Calculated properties

the SiF3-N(SiH3)2 cluster (model of silicon nitride) at the second transition state of aqueous Si-N cleavage by F⁻ (1 further explicit water, etchant at 1 mol/L, associative path; at this point: Si-O forms) was studied in ωB97M-V/SMD//B3LYP-D4, where its WBI(Si–N_leaving) equals 0.67, its IAO net charge q(Si) of the central atom equals 1.97 e, its q_IAO(leaving N) equals -1.34 e and its forming-bond Si–O Wiberg index equals 0.10.
One impact of a neutral 50 eV Ar atom on bare TiN(100) surface (incident at 55° from the normal, on a line that passes 1.89 Å from N at the top and 1.72 Å from Ti 0.2 Å below the top, slab at 0 K, depths below the host's highest atom, negative above it) was studied in r²SCAN molecular dynamics (remark: one trajectory, not a mean), where its distance of the incident particle from the nearest target atom 0.8 fs into the simulation equals 4.12 angstrom, its distance of the incident particle from the nearest target atom 5 fs into the simulation equals 3.85 angstrom, its distance of the incident particle from the nearest target atom 9.2 fs into the simulation equals 3.49 angstrom, its distance of the incident particle from the nearest target atom 13.4 fs into the simulation equals 3.05 angstrom, its distance of the incident particle from the nearest target atom 17.6 fs into the simulation equals 2.57 angstrom and its distance of the incident particle from the nearest target atom 21.8 fs into the simulation equals 2.22 angstrom.
Within HSE06+D3(BJ), an O vacancy near the interface of a-SiO2 on ML MoS2 (2.5 Å into the amorphous SiO2 from interface 1, total charge 0, reaction: Si-Si + NH3 → Si-NH2 + H-Si) (remark: one path at one site in one model; not checked against measurements) is found to have a forward activation energy of 1.38 eV, a reverse activation energy of 2.70 eV and a total-energy change from initial to final state of -1.32 eV.
Within r²SCAN ΔSCF on r²SCAN+rVV10 geometries, a Zr atom (bonded to 4 N, and to 2 O of the surface) of intact adsorbed Zr(NMe2)4 on bare monoclinic HfO2(-111) (coverage 0.76 per nm²) (remark: not checked against measurements; less sure for a transition metal in a compound) is found to have a zirconium 3d5/2 core-level binding energy shift relative to Zr with 4 N neighbours in gaseous Zr(NMe2)4 of 0.57 eV, an initial-state part of the Zr 3d5/2 shift (relative to Zr bonded to 4 N in gaseous Zr(NMe2)4) of 1.44 eV and a final-state (screening) part of the Zr 3d5/2 shift (relative to Zr bonded to 4 N in gaseous Zr(NMe2)4) of -0.87 eV.
a bilayer of H-MoSTe (Te-Mo-S from the bottom) on H-MoSTe (S-Mo-Te from the bottom) in AbA BcB stacking (sites lettered from the bottom, anions in capitals) was studied in HSE06 on r²SCAN+rVV10 geometries (remark: not checked against measurements), where its calculated bandgap equals 1.39 eV.
Within HSE06 on r²SCAN geometries, an O atom (bonded to 3 Ga; 2.88 Å from the defect) at interstitial H (charge -1; as H on metal; nearest metals Ga at 1.6 Å, Ga at 3.3 Å, Ga at 3.4 Å, Ga at 3.5 Å and Ga at 3.5 Å) in amorphous GaZnO_x (Ga/Zn = 2/1) (remark: such values missed their lab check; a learned potential made the glass; usually not the lowest form at this charge) is found to have an oxygen-17 quadrupolar coupling C_Q of 5.54 MHz.
Within hybrid DFT (HSE06), a C dopant on a Si site next to a Ti dopant on a Si site in β-silicon nitride (P63/m) (net spin 1 μB at charge +1 and 0 μB at charge 0, in a metastable form at charge +1) (remark: from an extrapolated curve; such values missed their lab check) is found to have a structural relaxation energy of the q = +1 state from the atomic positions of the q = 0 state of 0.67 eV and a S_HR in charge state +1, from the geometry of charge state 0 of 10.
Within HSE06 on r²SCAN geometries, Cl on C's site at the C core of the basal 30° Shockley partial in silicon carbide (P63mc) (4H polytype, Burgers vector 1/3⟨1-100⟩, line along ⟨11-20⟩, glide plane (0001), core structure: glide set, with its core atoms paired along the line, one defect per 12.3 Å of line) (remark: not checked against measurements) is found to have a (0/-1) transition level above the bulk valence band maximum for the defect in bulk material of 2.86 eV.
Within HSE06 (partly with r²SCAN force constants) + T-matrix, a Ni dopant on a Ga site in β-gallium oxide (C2/m) (octahedral Ga site, charge +1) (remark: not checked against measurements; the defect's scattering is probably a little low; a charged defect's resonance can depend on the cell's size; the change in the bonds probably reaches beyond the atoms calculated) is found to have a first (lowest) phonon-scattering resonance frequency, from phase shifts, whether sharp or broad of 5.1 THz.
the reaction CH3CH(CH3)OH* → CH3C(CH3)OH* + H* on Ir(111) precovered with 3.1 acac per nm² (1.61 nm² cell, acac: acetylacetonate) was studied in harmonic transition-state theory on r²SCAN+rVV10//rev-vdW-DF2 (remark: the same calculation in rev-vdW-DF2 missed its lab check on clean surfaces' barriers; the layer has a lower arrangement that the search missed; the layer rearranges into a higher form than its reference, and a lower one may exist; the search may have missed a lower arrangement of the layer; a lower path, on which other bonds change too, may exist; the barrier may be too low, as DFT didn't follow the whole path; may be too fast, as any rise to the separated fragments isn't counted), where its 200 °C forward rate constant, log10(k/s⁻¹) equals -6.9, its 300 °C forward rate constant, log10(k/s⁻¹) equals -3.4, its 400 °C forward rate constant, log10(k/s⁻¹) equals -1.0 and its log10 γ (reaction probability per gas-phase collision with the surface, no blocking by the layer, 300 °C) equals -15.0.
Within ωB97M-V//ωB97X-D3(BJ), the reaction of SnClF with HF to form SnF2 and HCl in the gas phase is found to have a κ_Eckart (highest TS, 100 °C) of 1, a κ_Eckart (highest TS, 200 °C) of 1, a κ_Eckart (highest TS, 300 °C) of 1 and a κ_Eckart (highest TS, 400 °C) of 1.
Within DFT (r2SCAN), F-43m InP containing 6.1×10²⁰ cm⁻³ of Hf_In defects (3.12% of In sites) (periodic array of neutral dopants, at the undoped r2SCAN+rVV10 lattice, no spin-orbit coupling) (remark: not checked against measurements; dopant states pin the Fermi level, so the carrier count is an estimate) is found to have an average minority-spin Hf d-level energy in the conduction band above the valence-band edge of 2.17 eV, an E_min − E_VBM of the minority-spin Hf d level in the conduction band of 2.00 eV, a minority-spin Hf d CB-resonance top, E − E_VBM of 2.60 eV, an occupied fraction of the Hf d-derived minority-spin level inside the conduction band of 0.0 % and a Hf site projection of the spin-minority Hf d-derived conduction-band state of 38 %.
Al on Sn's site next to Sb on Sn's site in rutile SnO2 (P42/mnm) (charge +1, spin 1/2, about C1 symmetry, nucleus: Sn with 6 O at 2.06 to 2.10 Å, 4.85 Å from the atom with the most spin) was studied in r²SCAN on HSE06 geometries, where its Voronoi spin population of the atom equals 0.000 electrons.
Within TASK, Si-site Cu complexed with H in the vicinity of the Si(001)–SiO2 interface (3.6 Å into the Si from interface 1) (remark: one site in one model; shallow levels aren't counted) is found to have an energetically favored charge state with E_F at the VBM of silicon of 0.00 e and a q(E_F = E_C), Si of -1 e.
Within rev-vdW-DF2, SiH3CH3 adsorbed on the Si-terminated Mo3Si(110) surface pre-covered by 11.1 C nm⁻² (1.35 nm² cell) (remark: the layer has a lower arrangement that the search missed; may include a further rebuilding of the surface; a rough estimate, and no saddle) is found to have a penetration barrier through the adlayer, relative to the gas-phase molecule of 0.24 eV.
Within binary-encounter-Bethe (BEB) theory on G0W0 levels//ωB97X-D3(BJ), gaseous OsOCl3 (name: trichlorooxoosmium) (remark: not checked against measurements) is found to have a maximum of the total ionization cross section σ_ion(E) for electron collisions of 16.7 Å² and an electron kinetic energy at the ionisation cross-section peak (E_peak) of 74 eV.
The ligand transfer Cl* + Hhfac → hfac* + HCl, which hands hfac to a top La atom (originally bonded to 8 Cl) on LaCl3 surface with (10-10) orientation (1.96 nm² cell) was studied in transition-state theory on HSE06-D3(BJ)//r²SCAN+rVV10 (remark: r2SCAN+rVV10 missed its lab check on barriers; the products lie above the transition state), where its log10 of the rate per empty site in s⁻¹ for gas-phase reactant at 1 Torr crossing the barrier at 150 °C equals 3.7, its log10 of the rate per empty site in s⁻¹ for gas-phase reactant at 1 Torr crossing the barrier at 250 °C equals 3.0, its log10 of the rate per empty site in s⁻¹ for gas-phase reactant at 1 Torr crossing the barrier at 350 °C equals 2.6, its log10(k/s⁻¹) from the adsorbed state at 150 °C equals 6.8, its log10(k/s⁻¹) from the adsorbed state at 250 °C equals 8.0 and its log10(k/s⁻¹) from the adsorbed state at 350 °C equals 8.8.
Within PBEsol on HSE06 geometries, a N dopant on a P site next to a vacancy on the P sublattice in cubic gallium phosphide (charge 0, spin 1/2, about C1 symmetry, nucleus: P with 4 Ga at 2.35 to 2.45 Å, 2.45 Å from the atom with the most spin) (remark: this charge is never the stable one; the isotropic part lacks core polarization; in a test radical the isotropic part was over 25% off the all-electron value) is found to have an A_iso(³¹P) of 145 MHz and a ³¹P dipolar HFC A_dip (A∥ = A_iso + 2A_dip) of 17.0 MHz.
Within CCSD(T)//ωB97X-D3(BJ), gaseous Ge(GeH3)Cl3 (name: trichloro(germyl)germane) is found to have a vertical ionization potential of 10.68 eV.
Within r²SCAN-D4//ωB97X-D3(BJ), a gas-phase ligand-exchange intermediate (reactants GaHF2 + BH3, products GaH2F + BH2F) (singlet, with both the old and the new bonds) (remark: not checked against measurements) is found to have an enthalpy change from the free reactants at 298 K of -112.1 kJ mol⁻¹.
Interstitial Ta in Zn4SeS3 (P-43m) (an ordered alloy) was studied in r²SCAN with HSE06 band edges (remark: a lower state may be missing), where its ZPL for capture of a valence-band hole (initial charge state +1) equals 2.06 eV, its reorganisation energy λ for hole capture by a centre of charge +1 equals 0.83 eV, its average vibrational quantum for hole capture by a center of charge +1 equals 20 meV, its lower-bound Huang-Rhys factor for capture of a hole by the defect with charge +1 equals 40.8, its classical energy barrier for hole capture by multiphonon emission at charge +1 equals 0.46 eV and its full width at half maximum of the emission band at 300 K for hole capture at charge +1 equals 0.50 eV.
the reaction MoCp2Cl2* + Zn* → MoCp2Cl* + ZnCl* on Mo(110) precovered with 14.3 Zn per nm² (1.75 nm² cell) was studied in r²SCAN+rVV10//rev-vdW-DF2 (remark: the same calculation in rev-vdW-DF2 missed its lab check on clean surfaces' barriers; the path may rise further; only an estimate, as no saddle converged), where its activation barrier from reactants adsorbed at infinite separation equals 0.28 eV.
The band of the O-H stretch of OH bonded to Zr (the 3rd highest in wavenumber of 3 such; one mode per cell) at the reacting site before the step Zr-O-H* + HfCl4 → Zr-O-HfCl3* + HCl (earlier: ZrCl4 binds at O-H and loses Cl as HCl, then H2O replaces the grafted group's Cl with OH, releasing HCl (three times)) on α-cristobalite SiO2(101) with a single-silanol density of 4.9 nm⁻² (1.6 nm² cell) was studied in rev-vdW-DF2, where its bond length averaged over the stretching bonds equals 0.973 angstrom.
Within ωB97X-D3(BJ), the gas-phase ligand exchange AlH(CH3)2 + Si(CH3)3(N(CH3)2) → Al(N(CH3)2)(CH3)2 + SiH(CH3)3 is found to have an Al–H bond distance (reacting bond, first reactant) of 1.59 angstrom, a Mayer bond index for the Al-H bond that reacts in the first reactant of 0.94, a first reactant's Hirshfeld charge on aluminum of 0.55 e, a length of the reacting Si–N bond in the second reactant of 1.74 angstrom, a Mayer bond order of the second reactant's reacting silicon–nitrogen bond of 1.07 and a Hirshfeld charge on Si in the second reactant of 0.41 e.
Within binary-encounter-Bethe (BEB) theory on G0W0 levels//ωB97X-D3(BJ), gaseous Ir(N2) (name: (dinitrogen)iridium) (remark: not checked against measurements) is found to have a ⟨σ_ion v⟩ for Maxwellian electrons at kT_e = 2 eV of 9.4e-16 m³/s, a ⟨σ_ion v⟩ for Maxwellian electrons at kT_e = 3 eV of 5.3e-15 m³/s, a ⟨σ_ion v⟩ for Maxwellian electrons at kT_e = 5 eV of 2.5e-14 m³/s and a ⟨σ_ion v⟩ for Maxwellian electrons at kT_e = 10 eV of 9.9e-14 m³/s.
Within r²SCAN+rVV10, a free-standing (010) slab of polar orthorhombic (Pca21) ZrO2 with 2 cation layers (polar axis c, bare) (remark: not checked against measurements; it may have no barrier to the lower form; only metastable) is found to have a distance between cation planes 1 and 2, counting inward from the surface (average of top and bottom faces) of 2.161 angstrom.
An O atom (neighbours Zn at 1.86 Å (which has 4 O), Zn at 1.90 Å (4 O), In at 2.09 Å (6 O); 2.34 Å from the defect) at interstitial H (charge -1; as H on metal; nearest metals In at 1.9 Å, In at 2.0 Å, Zn at 2.5 Å, Zn at 2.8 Å and In at 3.0 Å) in amorphous InZnO_x (In/Zn = 2/1) was studied in DFT (r2SCAN) (remark: not checked against measurements; a learned potential made the glass; usually not the lowest form at this charge; without the cell's charged background, about 0.2 eV higher per unit of positive charge; with the core hole its sign may differ), where its O 1s binding energy shift in the initial-state approximation, relative to the O mean in the pristine film equals -0.72 eV and its defect-induced initial-state shift in the O 1s binding energy of the same atom equals -0.57 eV.
Within PBEsol ΔSCF on r²SCAN+rVV10 geometries, a surface Ru atom (bonded to 6 Al and 4 Ru, and to 2 C of the adsorbate; 0.2 Å above the adsorbate-free surface's top heavy atom; one of 3 alike) beside intact adsorbed (benzene)(1,3-cyclohexadiene)ruthenium on pristine RuAl(110) (coverage 1.00 per nm²) (remark: its lab check passed, but had no case like this; partly dissociated, with a bond stretched by over 18%; its calibration, in a metal, may not carry over; at best metastable, as a reacted form is lower) is found to have a Ru 3d5/2 core-level binding energy relative to E_F (calibrated against one experimental peak) of 279.00 eV.
a shorted capacitor of wurtzite Al0.86Sc0.14N (0001) between Ta(111) electrodes (8 cation planes thick, ordered alloy with zigzag chains of the rarer cation, bcc Ta strained to fit the film, abrupt single-domain model) was studied in r²SCAN+rVV10 (remark: not checked against measurements; an electrode reconstructed), where its zero-field out-of-plane polarisation of the structure at the film centre, referenced to the layered hexagonal structure equals 121.5 μC/cm2, its electric flux density D at mid-thickness of the film equals 121.3 μC/cm2 and its mid-film strain along the film normal, referenced to bulk with identical in-plane lattice constants equals -0.1 %.
Within HSE06 on r²SCAN geometries, an O atom (bonded to 2 In and 2 Zn at 1.92 to 2.28 Å) in amorphous multicomponent oxide with In, Ga and Zn cations in a mole ratio of 2:1:3 (defect-free, quenched sample 3) (remark: such values missed their lab check; a learned potential made the glass) is found to have an oxygen-17 quadrupolar coupling C_Q of 1.73 MHz.
F diffusing interstitially in Ta4N3 (I4/mmm) (on the way F takes a site of N and pushes that atom out, at the highest saddle for diffusion in three dimensions, F next to 3 Ta and 3 N, host N displaced off the lattice sites) was studied in DFT (r2SCAN), where its lower vibrational energy ħω of F perpendicular to the migration path (host atoms fixed) equals 53 meV and its upper local-mode energy ħω_⊥ of fluorine transverse to the path (frozen host) equals 76 meV.
The band of the C-H stretch of CH2 bonded to C and N (the higher in wavenumber of 2 such; 3 modes per cell) at the reacting site after the step N-H* + Hf(NEtMe)4 → N-Hf(NEtMe)3* + HNEtMe on 2×1-reconstructed (100) face of silicon with each row consisting of identically oriented NH2–Si–Si–H dimers (1.2 nm² cell) was studied in DFT (PBEsol) (remark: the product may have lower forms), where its harmonic vibrational frequency (intensity-weighted average) equals 2928 1/cm.